crystal, space group, system, theory, remark, result
gas-phase dipolar dissociation e⁻ + Co(CO)(NO)(N2) → Co(CO)(NO)⁻ + N2⁺ + e⁻, -, -, CCSD(T)//ωB97X-D3(BJ), not checked against measurements; some of this molecule's thresholds have a large triples correction, thermochemical threshold E_th(0 K) 14.83 eV
LiF(100), -, "ligand transfer F* + Al(CH3)2(OCH3) → OCH3* + AlF(CH3)2, which hands OCH3 to a top Li atom (originally bonded to 5 F), lateral cell area of 1.18 nm²", r²SCAN+rVV10, this method missed its lab check on barriers; a lower path may exist, activation energy from the adsorbed state 1.41 eV; transition state energy with respect to the separated reactants -0.16 eV; transition-state energy relative to the adsorbed products 0.86 eV; overall activation barrier including product desorption (maximum energy increase from any state to a subsequent one) 1.99 eV
"HNMe2 adsorbed on GaAs(100)-(2×2), ending in As dimers with one H each", -, "coverage 0.78 per nm², intact", rev-vdW-DF2//r²SCAN+rVV10, not checked against measurements, "adsorption energy, defined as E(adsorbate/surface) − E(surface) − E(free adsorbate) -0.48 eV"
O2* splitting into 2 O* on Ir(211) precovered with 1.6 hfac per nm², -, "1.82 nm² cell, hfac: hexafluoroacetylacetonate", r²SCAN+rVV10//rev-vdW-DF2, not checked against measurements, "reaction energy relative to isolated adsorbed species, without coadsorbate interactions -2.10 eV"
hexagonal germanium dioxide, -, "gold at an interstitial site, under the most favourable growth conditions for the dopant, Δμ_Au = 0 eV relative to the elemental phase", r²SCAN with HSE06 band edges, a lower state may be missing; the defect may not keep this charge in a larger cell; an unsure finite-size correction; not checked against measurements, energy of formation for net charge +4 with the electron chemical potential at the VBM -2.50 eV
InAlP2 (P-4m2) with Zn on 12.5% of the In sites (1.4×10²¹ cm⁻³), -, "ordered alloy, periodic array of neutral dopants, at the undoped r2SCAN lattice, no spin-orbit coupling", HSE06 on r²SCAN geometries, this method missed its lab check, calculated dopant-induced band-gap change ΔE_g between host-derived band edges -0.033 eV
polar Pca2₁ Hf0.25Zr0.75O2 containing Mg on 3.12% of cation sites together with compensating O-site vacancies on 1.56% of O sites, -, "zero external stress, one Zr24Hf7MgO63 SQS supercell, one domain, index 1 for the long axis and 3 for the polar axis, pointing along P relative to fluorite", hybrid DFT (HSE06), not checked against measurements, second-order elastic constant C44 85 GPa; second-order elastic constant C55 75 GPa; second-order elastic constant C66 114 GPa
zincblende Si0.5Ge0.5, F-43m, "pair made of an antimony atom occupying a silicon lattice site and oxygen at an interstitial site, an ordered alloy, charge -1, Cs symmetry, atom: the defect's O, with 2 Si as neighbours", DFT (r2SCAN), -, Si–O–Si bond angle 121 °
aqueous-phase Si–N bond breaking by H3PO4 in silicon nitride modeled by the Si(OH)3-NHSiH3 cluster, -, "no additional explicit waters, 1 M etchant, associative pathway", ωB97M-V/SMD//B3LYP-D4, this method missed its lab check; ωB97M-V's Si-N barriers are far below those from measured etch rates, "Δ‡G at 25 °C (greatest increase from the reactants or any preceding local minimum) 31.1 kJ mol⁻¹; common logarithm of the transition-state theory (TST) rate per bond per second in 1 molar etchant at 25 °C 7.4; common logarithm of the per-bond second-order rate constant k_2 in L mol⁻¹ s⁻¹ (Eyring theory, 25 °C, infinite dilution) 7.4"
monoclinic hafnium oxide, -, "pair made of a calcium atom occupying a hafnium lattice site and a tantalum atom occupying a hafnium lattice site, charge 0, spin 1/2, about C1 symmetry, nucleus: O with 2 Hf at 2.04 to 2.11 Å, 1 O at 2.12 Å and 1 Ca at 2.35 Å, with the most spin", hybrid DFT (HSE06), this charge is never the stable one, isotropic hyperfine interaction with the oxygen-17 nucleus -46.9 MHz; anisotropic part b of the ¹⁷O hyperfine interaction (A∥ = a_iso + 2b) -96.1 MHz; ¹⁷O quadrupolar coupling constant C_Q -10.4 MHz; asymmetry parameter η 0.27; net spin within the atom's Voronoi cell 0.603 electrons; l = 0 projected spin population in the atom's PAW sphere 0.010 electrons
In(CH3)3 + SiCl(CH3)3 → In(CH3)2Cl + Si(CH3)4 (gas-phase ligand exchange), -, -, r²SCAN-D4//ωB97X-D3(BJ), not checked against measurements, activation enthalpy at 298 K relative to the separated reactants on the singlet surface 118.0 kJ mol⁻¹
(0001)-oriented wurtzite Al0.67Sc0.33N between shorted (001)-oriented palladium electrodes, -, "film: 8 cation layers, single domain, alloy ordering: zigzag minority-cation chains, electrodes: FCC Pd strained to film, interfaces: abrupt", PBEsol on r²SCAN+rVV10 geometries, the same calculation in HSE06 missed its lab check; the electrode is strained by up to 6.7%; an electrode reconstructed, electron barrier height for polarization directed away from the interface 1.69 eV; E_C − E_F at the interface that the polarisation points towards 1.19 eV; p-type SBH (polarization away from the interface) 0.95 eV; Φ_p (P pointing toward the interface) 1.45 eV
α-cristobalite SiO2(101) surface with 4.9 single silanol groups per nm², -, "those unreacted O-H bonds that were held in place (3 per cell) around the step O-H* + SiPh(OMe)3 → O-SiPh(OMe)2* + MeOH, lateral cell size 1.6 nm²", finite-field PBEsol, not checked against measurements; another conformer than in r2SCAN+rVV10; the product may have lower forms; each bond is taken as a local mode, "ΣI_IR of their stretches (after the step, E ∥ surface normal) 29 km/mol"
tetragonal Mo2N (dimolybdenum nitride), I41/amd, interstitial lithium diffusion, DFT (r2SCAN), -, Bader charge on Li at the saddle point 0.74 e; μ(Li) at the transition state 0 Bohr magnetons; relaxation volume at the saddle point 10.2 Å^3; closest Li-Mo contact in the saddle-point configuration 2.24 angstrom; closest Li-N contact in the saddle-point configuration 2.74 angstrom
amorphous InGaZnO_x (In/Ga/Zn molar ratio 10/1/1), -, "Ga atom (bonded to 5 O at 1.83 to 2.13 Å), no defects, quench #7", LAK on r²SCAN geometries, "such values missed their lab check; a learned potential made the glass; the sign means little, as η is near 1", quadrupole interaction constant C_Q of the ⁷¹Ga nucleus 16.1 MHz
amorphous InGaZnO_x (In/Ga/Zn molar ratio 3/1/1), -, "In atom (neighbours O at 2.08, 2.13, 2.13, 2.14 and 2.26 Å; nearest metal Zn at 3.15 Å; 5.05 Å from the defect) at an O vacancy holding one H (charge 0; as H on metal; the missing O was bonded to 2 In and 1 Zn; nearest metals In at 1.9 Å, Zn at 2.0 Å, In at 2.5 Å, Ga at 3.3 Å and In at 3.5 Å)", HSE06 on r²SCAN geometries, a learned potential made the glass; it may ionize in a larger cell; this form is never the stable one in HSE06, site-projected s spin magnetisation (PAW sphere) 0.003 electrons; p-orbital spin population in the atom's PAW sphere 0.001 electrons; d-projected spin population within the atomic PAW sphere 0.000 electrons
wurtzite zinc oxide, P63mc, "palladium atom occupying a zinc lattice site, charge 0, spin 1, about Cs symmetry, nucleus: Pd with 4 O at 2.12 to 2.14 Å, part of the defect and with the most spin", r²SCAN on HSE06 geometries, "transition-metal guests' couplings missed their lab check; the orbital term is left out, and may be large", A_iso(¹⁰⁵Pd) 90.8 MHz; ¹⁰⁵Pd axial hyperfine constant b (with A∥ = a + 2b) -6.12 MHz
the aqueous oxidation of the Ge-H bond of Ge(GeH3)3-H (a cluster model of germanium) by H2O2 with HCl, -, "3 further explicit waters, etchant at 1 mol/L, its parts already together, one-step oxidation", LC-ωPBE-D3(BJ)/SMD//B3LYP-D4, this method missed its lab check; the change with temperature is unreliable; ωB97M-V's barriers for Ge and SiGe are far above those from measured etch rates, "log₁₀(k_TST/s⁻¹) per bond (80 °C, [preassociated etchant] = 1 M) -9.6"
the aqueous oxidation of the Si-H bond of Si(SiH3)2(OH)-H (a cluster model of silicon) by H2O2, -, "3 further explicit waters, etchant at 1 mol/L, multistep oxidation", r²SCAN-D4/SMD//B3LYP-D4, this method missed its lab check, "free energy of the adduct intermediate relative to the isolated reactants at 25 °C 60.7 kJ mol⁻¹; G_rel of TS2 (H–O formation + Si–H scission + O–O scission + H transfer, 25 °C, zero at isolated reactants) 71.3 kJ mol⁻¹"
"indium gallium oxide (amorphous, 1 In per 5 Ga)", -, "O atom (neighbours Ga at 1.85 Å (which has 4 O), Ga at 1.90 Å (5 O), In at 2.10 Å (6 O); 2.37 Å from the defect) at an O vacancy (charge +2; the missing O was bonded to 1 In and 2 Ga; nearest metals In at 2.3 Å, Ga at 2.5 Å, Ga at 2.9 Å, Ga at 3.1 Å and Ga at 3.3 Å)", HSE06 ΔSCF on r²SCAN geometries, "not checked against measurements; a learned potential made the glass; includes a lasting rearrangement of the glass; without the cell's charged background, about 0.2 eV higher per unit of positive charge", ΔBE(O 1s) relative to the O mean in the defect-free film -0.07 eV
ZnO:Ta (P6₃mc) with [Ta] = 5.9×10²⁰ cm⁻³ (1.39% of Zn sites), -, "regular array of uncharged dopant atoms, r2SCAN-optimized cell of the undoped host, site point group 3m, spin-orbit effects omitted", DFT (r2SCAN), "not checked against measurements; another form is close in energy, and other methods may prefer it", "Fermi energy referenced to the CBM (RBA, dopant-free host, same electron density) 0.869 eV; rigid-band density of states at the Fermi level of the undoped host at the same electron concentration 1.4e+21 per eV per cm³"
clean Mo(110) surface, -, "Cl atom (bonded to 3 Mo of the surface) of the adsorbed product of the step TaCl5 → TaCl4* + Cl*, surface coverage 0.89 nm⁻²", PBEsol ΔSCF on r²SCAN+rVV10 geometries, not checked against measurements; the product may have lower forms, "ΔE_B(Cl 2p3/2) + Φ(adsorbate-free surface), relative to the average over 5 Cl bonded to Ta in gaseous TaCl5 -1.85 eV"
MoP, P-6m2, Cr migration by the interstitial mechanism, PBEsol on r²SCAN geometries, not checked against measurements, "activation energy for migration in the [001] direction 1.09 eV; migration barrier in all three dimensions 1.79 eV; formation energy of the highest transition state for Cr migration, referenced to bulk Cr 5.88 eV"
clean Ru(0001) surface, -, "band of the symmetric B-Cl stretch of Cl bonded to B and Ru (mixed with the Ru-B stretch of B bonded to two Cl and three Ru; one mode per cell) at the reacting site after the step BCl3 → BCl2* + Cl*, lateral cell size 1.0 nm²", DFT (PBEsol), not checked against measurements; the product may have lower forms, infrared band strength per cell for out-of-plane polarisation 1.9 km/mol